compound	space group	method	remark	result
DyNiBi	F-43m	r2SCAN + spin-orbit coupling	The undoped crystal's own electrons and holes change the coefficient by 10 μV/K or more up to 10¹⁸ per cm³ at 300 K, up to 10¹⁹ at 600 K and up to 10²⁰ at 900 K, and the second set's often at heavier doping and lower temperature too. Those values, of which some even have their sign reversed, hang on the gap, and on giving electrons and holes the same relaxation time. In the DFT code and without spin-orbit coupling, HSE06 gives these bands a gap of 0.31 eV	number density of carriers of each sign without doping at 300 K 2.8e+17 cm^-3; number density of carriers of each sign without doping at 600 K 8.7e+18 cm^-3; number density of carriers of each sign without doping at 900 K 3.5e+19 cm^-3
tetragonal Ag2CdGeS4	I-42m	r2SCAN + spin-orbit coupling	The undoped crystal's own electrons and holes change the coefficient by 10 μV/K or more up to 10¹⁸ per cm³ at 900 K, and the second set's often at heavier doping and lower temperature too. Those values hang on the gap, and on giving electrons and holes the same relaxation time. r2SCAN usually makes a gap too narrow. HSE06 gives these bands a gap of 1.63 eV	number density of carriers of each sign without doping at 600 K 4.2e+15 cm^-3; number density of carriers of each sign without doping at 900 K 1.9e+17 cm^-3
monoclinic CuAs3O8	C2/m	HSE06 + spin-orbit coupling	-	number density of carriers of each sign without doping at 600 K 3e+16 cm^-3; number density of carriers of each sign without doping at 900 K 1.1e+18 cm^-3
cubic ordered GaSb0.75As0.25	P-43m	HSE06 + spin-orbit coupling	-	number density of carriers of each sign without doping at 300 K 1.9e+16 cm^-3; number density of carriers of each sign without doping at 600 K 7.4e+17 cm^-3; number density of carriers of each sign without doping at 900 K 3.3e+18 cm^-3
orthorhombic Ba2MgBiSb	Cmc21	r2SCAN + spin-orbit coupling	The undoped crystal's own electrons and holes change the coefficient by 10 μV/K or more up to 10¹⁸ per cm³ at 900 K, and the second set's often at heavier doping and lower temperature too. Those values hang on the gap, and on giving electrons and holes the same relaxation time. r2SCAN usually makes a gap too narrow. HSE06 gives these bands a gap of 0.82 eV	number density of carriers of each sign without doping at 600 K 3e+16 cm^-3; number density of carriers of each sign without doping at 900 K 6.6e+17 cm^-3
orthorhombic BaAuSeF	Cmme	r2SCAN + spin-orbit coupling	-	number density of carriers of each sign without doping at 900 K 9.9e+14 cm^-3
B2 TiOs	Pm-3m	r2SCAN + spin-orbit coupling	The undoped crystal's own electrons and holes change the coefficient by 10 μV/K or more up to 10²¹ per cm³ at 300 K, up to 10²¹ at 600 K and up to 10²¹ at 900 K, and the second set's often at heavier doping and lower temperature too. Those values hang on the overlap, and on giving electrons and holes the same relaxation time. HSE06 gives these bands no gap	number density of carriers of each sign without doping at 300 K 2.2e+21 cm^-3; number density of carriers of each sign without doping at 600 K 2.2e+21 cm^-3; number density of carriers of each sign without doping at 900 K 2.3e+21 cm^-3
orthorhombic Ag2GeO3	P212121	r2SCAN + spin-orbit coupling	The undoped crystal's own electrons and holes change the coefficient by 10 μV/K or more up to 10¹⁹ per cm³ at 600 K and up to 10²⁰ at 900 K, and the second set's often at heavier doping and lower temperature too. Those values, of which some even have their sign reversed, hang on the gap, and on giving electrons and holes the same relaxation time. r2SCAN usually makes a gap too narrow. HSE06 gives these bands a gap of 1.29 eV	number density of carriers of each sign without doping at 300 K 1.1e+16 cm^-3; number density of carriers of each sign without doping at 600 K 2e+18 cm^-3; number density of carriers of each sign without doping at 900 K 1.5e+19 cm^-3
orthorhombic SrCa2Te3	Immm	r2SCAN + spin-orbit coupling	-	number density of carriers of each sign without doping at 900 K 1.8e+15 cm^-3
BiCuO3	Pnma	HSE06 + spin-orbit coupling	-	number density of carriers of each sign without doping at 900 K 4.2e+16 cm^-3
tetragonal Tl2HgSnTe4	I-42m	r2SCAN + spin-orbit coupling	The undoped crystal's own electrons and holes change the coefficient by 10 μV/K or more up to 10¹⁸ per cm³ at 300 K, up to 10¹⁹ at 600 K and up to 10²⁰ at 900 K, and the second set's often at heavier doping and lower temperature too. Those values, of which some even have their sign reversed, hang on the gap, and on giving electrons and holes the same relaxation time. r2SCAN usually makes a gap too narrow. HSE06 gives these bands a gap of 0.38 eV	number density of carriers of each sign without doping at 300 K 2.6e+17 cm^-3; number density of carriers of each sign without doping at 600 K 4.2e+18 cm^-3; number density of carriers of each sign without doping at 900 K 1.6e+19 cm^-3
Sc2Se3	C2/m	HSE06 + spin-orbit coupling	-	number density of carriers of each sign without doping at 600 K 2.8e+14 cm^-3; number density of carriers of each sign without doping at 900 K 3.3e+16 cm^-3